DFT results

formula  case  theory  remark  area-normalised count of contacts from film scandium to electrode vanadium [per nm²]  minimum d(Sc–V) across the interface (film Sc, electrode V) [Å]  average Sc(film)–V(electrode) contact distance [Å]
wurtzite Al₀.₈₆Sc₀.₁₄N(0001) film sandwiched between N-terminated VN(111) electrodes under short-circuit conditions  8 cation layers thick, ordered alloy with zigzag minority-cation chains, rock-salt VN strained to match the film, abrupt single-domain model, interface with the polarization pointing away from it  r²SCAN+rVV10  not checked against measurements; an electrode reconstructed  3.3  3.05  3.45